Calculated properties

r2SCAN+rVV10 shifted to the HSE06 gap gives RbZn2NpCl8 (R-3) a refractive index in the long-wavelength limit of 1.72, a high-frequency dielectric constant of 2.95, an index of refraction at 589 nm of 1.74, a long-wavelength birefringence of 0.029, a double refraction for 589 nm light of 0.033 and an Abbe number (ν_d) of 44.
r2SCAN+U shifted to the HSE06 gap predicts that Ni5(SeO3)4Cl2 (P-1) has a refractive index in the long-wavelength limit of 1.90, a high-frequency dielectric constant of 3.59, an index of refraction at 589 nm of 1.94, a long-wavelength birefringence of 0.059, a double refraction for 589 nm light of 0.064 and an Abbe number (ν_d) of 31.
In the lab, SnSe2 (P-3m1) shows a refractive index of 2.88 (at 589 nm, least principal value) and an electronic permittivity of 10.7 (in the basal plane, infrared reflectivity). r2SCAN+rVV10 shifted to the HSE06 gap predicts that SnSe2 (Fd-3m, #227) has a refractive index in the long-wavelength limit of 2.94, a high-frequency dielectric constant of 8.66, an index of refraction at 589 nm of 3.36, a lowest photon energy with direct absorption coefficient α_dir ≥ 1 μm⁻¹ of 1.69 eV, a calculated optical absorption onset relative to E_g of 0.76 eV and a lowest photon energy with direct absorption coefficient α_dir ≥ 10 μm⁻¹ of 2.68 eV.
r2SCAN+U shifted to the HSE06 gap predicts that RbFeRu2O8 (C2/m, #12) has a refractive index in the long-wavelength limit of 2.29, a high-frequency dielectric constant of 5.23, an index of refraction at 589 nm of 2.59, a long-wavelength birefringence of 0.129, a double refraction for 589 nm light of 0.209 and a lowest photon energy with direct absorption coefficient α_dir ≥ 1 μm⁻¹ of 1.88 eV.
r2SCAN+rVV10 shifted to the HSE06 gap gives CsLi2AcSb2 (P-3m1) a refractive index in the long-wavelength limit of 2.89, a high-frequency dielectric constant of 8.37, an index of refraction at 589 nm of 4.14, a long-wavelength birefringence of 0.049, a double refraction for 589 nm light of 0.907 and a lowest photon energy with direct absorption coefficient α_dir ≥ 1 μm⁻¹ of 1.75 eV.
r2SCAN+rVV10 shifted to the HSE06 gap predicts that LiTlPo (P4/nmm, #129) has a refractive index in the long-wavelength limit of 3.43, a high-frequency dielectric constant of 11.7, an index of refraction at 589 nm of 4.99, a long-wavelength birefringence of 0.086, a double refraction for 589 nm light of 0.372 and a lowest photon energy with direct absorption coefficient α_dir ≥ 1 μm⁻¹ of 1.67 eV.
r2SCAN+rVV10 shifted to the HSE06 gap gives AgAlSiSe4 (I-4, #82) a refractive index in the long-wavelength limit of 2.52, a high-frequency dielectric constant of 6.34, an index of refraction at 589 nm of 2.68, a long-wavelength birefringence of 0.043, a double refraction for 589 nm light of 0.051 and an Abbe number (ν_d) of 12.
r2SCAN+rVV10 shifted to the HSE06 gap gives TiGeTe6 (C2/m, #12) a refractive index in the long-wavelength limit of 4.78, a high-frequency dielectric constant of 22.9, an index of refraction at 589 nm of 3.98, a long-wavelength birefringence of 2.108, a double refraction for 589 nm light of 1.293 and a lowest photon energy with direct absorption coefficient α_dir ≥ 1 μm⁻¹ of 0.81 eV.
r2SCAN shifted to the HSE06 gap + spin-orbit coupling predicts that Tl2ThU3O12 (R-3m, #166) has a refractive index in the long-wavelength limit of 1.97, a high-frequency dielectric constant of 3.90, an index of refraction at 589 nm of 2.04, a long-wavelength birefringence of 0.010, a double refraction for 589 nm light of 0.004 and an Abbe number (ν_d) of 21.
r2SCAN shifted to the HSE06 gap gives BaCd(SO4)2 (C2/m, #12) a refractive index in the long-wavelength limit of 1.62, a high-frequency dielectric constant of 2.61, an index of refraction at 589 nm of 1.63, a long-wavelength birefringence of 0.037, a double refraction for 589 nm light of 0.039 and an Abbe number (ν_d) of 73.
r2SCAN shifted to the HSE06 gap predicts that Na5CuO2(CO3) (Pmm2) has a refractive index in the long-wavelength limit of 1.61, a high-frequency dielectric constant of 2.59, an index of refraction at 589 nm of 1.65, a long-wavelength birefringence of 0.098, a double refraction for 589 nm light of 0.103 and an Abbe number (ν_d) of 21.
r2SCAN+U+rVV10 shifted to the HSE06 gap gives CsRbV2Br8 (R-3) a refractive index in the long-wavelength limit of 1.77, a high-frequency dielectric constant of 3.13, an index of refraction at 589 nm of 1.82, a long-wavelength birefringence of 0.000, a double refraction for 589 nm light of 0.002 and an Abbe number (ν_d) of 17.